Calculated properties

When the AlP/GaP heterojunction, (110) orientation, at the in-plane lattice constant of AlAs0.6875P0.3125 is calculated with HSE06 + spin-orbit coupling, the Ec(GaP) - Ec(AlP) is 0.413 eV, the Ev(AlP) - Ev(GaP) is -0.583 eV, the calculated energy gap of AlP is 2.10 eV and the calculated energy gap of GaP is 1.93 eV. Measurements on the interface of AlP with GaP (zincblende) find a valence band offset of 0.55 eV (GaP's edge is the higher).